DFT (r2SCAN) gives orthorhombic Am₂MoN₄ (space group Fddd) a net magnetization of 1.71 Bohr magnetons per atom.
DFT (r2SCAN) gives trigonal Na₃Ca(BO₃)₂ (space group P3̄m1) a net magnetization of 0.08 Bohr magnetons per atom.
r2SCAN+rVV10 predicts that C9H11CuNO3 (space group P-1) has a net magnetization of 0.00 Bohr magnetons per atom.
r2SCAN+U predicts that monoclinic LiPbPuO₅ (space group C2/c) has a net magnetization of 0.00 Bohr magnetons per atom.
DFT (r2SCAN) predicts that tetragonal V₃CoNi₄ (space group I4/mmm) has a net magnetization of 0.28 Bohr magnetons per atom.
r2SCAN+U predicts that triclinic Ca₂NiSbO₆ (space group P1̄) has a net magnetization of 0.10 Bohr magnetons per atom.
DFT (r2SCAN) predicts that orthorhombic Ti₃MoSn₂ (space group Cmmm) has a net magnetization of 0.00 Bohr magnetons per atom.
DFT (r2SCAN) predicts that tetragonal Y₂CrAuC (space group P4/mmm) has a net magnetization of 0.51 Bohr magnetons per atom.
DFT (r2SCAN) gives cubic ScTiNiIr (space group F4̄3m) a net magnetization of 0.00 Bohr magnetons per atom.
DFT (r2SCAN) gives tetragonal Ti₃VPd₁₂ (space group P4/mmm) a net magnetization of 0.12 Bohr magnetons per atom.
DFT (r2SCAN) predicts that monoclinic PbCePdS₃ (space group P2₁/m) has a net magnetization of 0.00 Bohr magnetons per atom.
r2SCAN+U predicts that orthorhombic CsUNpO₆ (space group Imma) has a net magnetization of 0.00 Bohr magnetons per atom.
DFT (r2SCAN) gives monoclinic Sc₃Zr₂ (space group C2/m) a net magnetization of 0.27 Bohr magnetons per atom.
DFT (r2SCAN) predicts that Sr2PuNbO6 (space group C2/m) has a net magnetization of 0.50 Bohr magnetons per atom.
r2SCAN+U gives Pb2CdPuO6 (space group C2/m) a net magnetization of 0.00 Bohr magnetons per atom.
DFT (r2SCAN) predicts that Fr2RaZn3F12 (space group R-3m) has a net magnetization of 0.11 Bohr magnetons per atom.
DFT (r2SCAN) predicts that tetragonal Rb₂CuZnF₆ (space group P4/mmm) has a net magnetization of 0.00 Bohr magnetons per atom.
r2SCAN+U+rVV10 gives triclinic Cu₂CrCl₆ (space group P1̄) a net magnetization of 0.00 Bohr magnetons per atom.
DFT (r2SCAN) predicts that α-copper pyrophosphate has a net magnetization of 0.00 Bohr magnetons per atom.
DFT (r2SCAN) gives monoclinic Nb₂FeSi₂ (space group C2/m) a net magnetization of 0.00 Bohr magnetons per atom.
DFT (r2SCAN) gives tetragonal Y₂AgIn₂ (space group P4/mbm) a net magnetization of 0.04 Bohr magnetons per atom.
r2SCAN+U gives orthorhombic NaLiFeCl₄ (space group Imma) a net magnetization of 0.00 Bohr magnetons per atom.
DFT (r2SCAN) gives monoclinic La₂Mg₃Co₂ (space group C2/m) a net magnetization of 0.00 Bohr magnetons per atom.
DFT (r2SCAN) predicts that hexagonal TaMnGe (space group P6̄2m) has a net magnetization of 0.27 Bohr magnetons per atom.
DFT (r2SCAN) predicts that SrScNi10 (space group Pmmm) has a net magnetization of 0.37 Bohr magnetons per atom.
DFT (r2SCAN) predicts that monoclinic Fe₃Rh₂Ir₄ (space group C2/m) has a net magnetization of 0.00 Bohr magnetons per atom.
DFT (r2SCAN) predicts that cubic VFeRhZn (space group F4̄3m) has a net magnetization of 0.00 Bohr magnetons per atom.
In the lab, Eu2SiO4 (orthorhombic, Pnma) shows a saturation moment per atom of 1.86 μB (single crystal, 0 K). DFT (r2SCAN) predicts that beta-europium orthosilicate has a net magnetization of 2.00 Bohr magnetons per atom.
r2SCAN+U gives CoCr2Ti3(PO4)6 (space group P1) a net magnetization of 0.31 Bohr magnetons per atom.
r2SCAN+U predicts that trigonal LiInNpCl₆ (space group P3̄1c) has a net magnetization of 0.33 Bohr magnetons per atom.
DFT (r2SCAN) gives rhombohedral Mg₂Al₃MoS₈ (space group R3̄m) a net magnetization of 0.00 Bohr magnetons per atom.
DFT (r2SCAN) gives tetragonal Zr₂VRh (space group P4/mmm) a net magnetization of 0.00 Bohr magnetons per atom.